Simulation summary

At the r2SCAN+rVV10 level, an YRe2SiC(112) slab (space group Cmcm) shows a workfunction of 4.27 eV. According to r²SCAN, a ScCoGa5(113) slab (space group P4/mmm) (treated as non-magnetic) has a workfunction of 4.33 eV. According to r²SCAN, the (210) surface of Ta3Co (space group Pm-3n) has a workfunction of 4.27 eV. At the r²SCAN level, a Ni5Si(113) slab (space group P4/mmm) shows a workfunction of 4.96 eV. According to PBEsol, a HfTi2Ge(001) slab (space group Cmcm) has a workfunction of 3.92 eV. At the r2SCAN+rVV10 level, an AuCd3(10-10) slab (space group P6_3cm) shows a workfunction of 4.40 eV. At the r²SCAN level, a Co2Sn13(010) slab (space group P-1) (treated as non-magnetic) shows a workfunction of 4.32 eV. According to r²SCAN, a Pd8Au2Te(001) slab (space group C2/m) has a workfunction of 4.75 eV. At the r²SCAN level, a FeCo2Sn3(100) slab (space group Pmma) shows a workfunction of 4.14 eV. At the r²SCAN level, the (111) surface of NiZr2S4 (space group C2/m) shows a workfunction of 4.43 eV. According to r²SCAN, a Cu3In(021) slab (space group Pmmn) has a workfunction of 4.55 eV. At the r²SCAN level, a Pt7Au(110) slab (space group Fm-3m) shows a workfunction of 5.35 eV. At the r²SCAN level, an YZr5N4(201) slab (space group C2/m) shows a workfunction of 3.79 eV. At the r²SCAN level, the (102) surface of La5Si4 (space group P41212) shows a workfunction of 3.02 eV. According to r²SCAN, a HfAl(010) slab (space group Pnma) has a workfunction of 4.12 eV. According to r2SCAN+rVV10, a Sr3HgO(211) slab (space group Pm-3m) has a workfunction of 2.63 eV. According to r²SCAN, a VWO4(001) slab (space group Pbcn) has a workfunction of 4.72 eV. At the r²SCAN level, a Zr6Co2N(101) slab (space group C2/m) shows a workfunction of 3.69 eV. At the r²SCAN level, a Hf6CN2(2-1-12) slab (space group P-31m) shows a workfunction of 3.18 eV. According to r²SCAN, an YCoSi2(001) slab (space group Cmcm) (treated as non-magnetic) has a workfunction of 4.11 eV. According to r²SCAN, a Ca3Ag3In8(123) slab (space group Immm) has a workfunction of 3.93 eV. According to r2SCAN+rVV10, a MnNbSe5(100) slab (space group P2_1/m) has a workfunction of 4.80 eV. At the PBEsol level, a Sc2Co5GaB2(311) slab (space group P4/mbm) (treated as non-magnetic) shows a workfunction of 4.24 eV. At the r²SCAN level, a TaMo4Si3(321) slab (space group I4/mcm) shows a workfunction of 4.32 eV. At the r2SCAN+rVV10 level, the (001) surface of Th3Sn2N2 (space group C2/m) shows a workfunction of 4.18 eV. At the r2SCAN+rVV10 level, a HfTi2O(001) slab (space group Cmmm) shows a workfunction of 3.76 eV. According to r²SCAN, a Zr7N8(1-12) slab (space group P-1) has a workfunction of 2.30 eV. According to r²SCAN, a Sc5As4Se(105) slab (space group Immm) has a workfunction of 3.76 eV. According to r²SCAN, an Y2BiO2(103) slab (space group I4/mmm) has a workfunction of 3.57 eV. At the PBEsol level, a Pd5InAs(001) slab (space group P4/mmm) shows a workfunction of 5.15 eV. According to r²SCAN, a Fe2Al(131) slab (space group C2/m) has a workfunction of 4.67 eV. According to PBEsol, the (10-13) surface of SrNi2Ge (space group P63/mmc) (no spin) has a workfunction of 3.47 eV.